Calculations on the (111) surface of Pb(BF4)Cl (Pmn21) with r²SCAN+rVV10 yield a surface energy of 0.33 J/m2.

With Boltzmann equation in r²SCAN, we obtain for BiCu$_{3}$Se$_{4}$ (Cm, #8) (temperature: 300) (remark: without scattering by electrons; metallic, and in good metals electrons carry most of the heat; the lattice part leaves out scattering by electrons, so may be too high) a mean lattice thermal conductivity in r2SCAN at 300 K of 1.22 W/(m K), a lattice thermal conductivity in its worst direction at 300 K by the Boltzmann equation in r2SCAN of 0.74 W/(m K) and a ratio of the best direction's lattice thermal conductivity to the worst's at 300 K by the Boltzmann equation in r2SCAN of 1.99.

Calculations on the (010) surface of Ge2AsTe6 (C2/c) with r²SCAN+rVV10 yield a work function of 5.00 eV.

Calculations on MgZn7O8 (Cm) with r2SCAN yield an electronic permittivity of 4.06, a lowest optical vibration at Γ of 89 cm⁻¹, a highest vibration at Γ, with the longitudinal shift of 604 cm⁻¹ and a mean frequency of the polar vibrations of 396 cm⁻¹.